Simulation summary

## gas-phase conversion of VOCl₃ to VO(SiH₃)Cl₂ via silylation by Si₂H₆ with release of SiH₃Cl
ωB97M-V//ωB97X-D3(BJ) results
quantum tunnelling correction factor at 100 °C from the Eckart model for the highest transition state: 1
quantum tunnelling correction factor at 200 °C from the Eckart model for the highest transition state: 1
quantum tunnelling correction factor at 300 °C from the Eckart model for the highest transition state: 1
quantum tunnelling correction factor at 400 °C from the Eckart model for the highest transition state: 1

## gas-phase protolysis Ir(acac)(cod) + HCl → Ir(cod)Cl + Hacac, Hacac: acetylacetone (enol), acac: acetylacetonate, cod: 1,5-cyclooctadiene
ωB97M-V//ωB97X-D3(BJ) results
quantum tunnelling correction factor at 100 °C from the Eckart model for the highest transition state: 1
quantum tunnelling correction factor at 200 °C from the Eckart model for the highest transition state: 1
quantum tunnelling correction factor at 300 °C from the Eckart model for the highest transition state: 1
quantum tunnelling correction factor at 400 °C from the Eckart model for the highest transition state: 1

## gas-phase reaction Al(CH3CH(CH3)O)(CH3)2 + cyclo[OSiH2OSiH2OSiH2] → Al(OSiH2OSiH2OSiH2CH3)(CH3CH(CH3)O)(CH3), second reactant: a molecular model of a siloxane ring of three Si; surface modeled: silica
ωB97M-V//ωB97X-D3(BJ) results
quantum tunnelling correction factor at 100 °C from the Eckart model for the highest transition state: 1
quantum tunnelling correction factor at 200 °C from the Eckart model for the highest transition state: 1
quantum tunnelling correction factor at 300 °C from the Eckart model for the highest transition state: 1
quantum tunnelling correction factor at 400 °C from the Eckart model for the highest transition state: 1

## exchange reaction HfCl₄(g) + SiH(CH₃)₃(g) → HfHCl₃(g) + SiCl(CH₃)₃(g)
ωB97M-V//ωB97X-D3(BJ) results
quantum tunnelling correction factor at 100 °C from the Eckart model for the highest transition state: 1
quantum tunnelling correction factor at 200 °C from the Eckart model for the highest transition state: 1
quantum tunnelling correction factor at 300 °C from the Eckart model for the highest transition state: 1
quantum tunnelling correction factor at 400 °C from the Eckart model for the highest transition state: 1

## gas-phase conversion of AlF₃ to Al(SiCl₃)F₂ via silylation by SiHCl₃ with release of HF
ωB97M-V//ωB97X-D3(BJ) results
quantum tunnelling correction factor at 100 °C from the Eckart model for the highest transition state: 1
quantum tunnelling correction factor at 200 °C from the Eckart model for the highest transition state: 1
quantum tunnelling correction factor at 300 °C from the Eckart model for the highest transition state: 1
quantum tunnelling correction factor at 400 °C from the Eckart model for the highest transition state: 1

## the gas-phase ligand exchange Ir(acac)(CO)2 + SiH2Cl2 → IrH(CO)2 + SiHCl2OC(CH3)(CHC(CH3)(O)), acac: acetylacetonate
ωB97M-V//ωB97X-D3(BJ) results
quantum tunnelling correction factor at 100 °C from the Eckart model for the highest transition state: 1
quantum tunnelling correction factor at 200 °C from the Eckart model for the highest transition state: 1
quantum tunnelling correction factor at 300 °C from the Eckart model for the highest transition state: 1
quantum tunnelling correction factor at 400 °C from the Eckart model for the highest transition state: 1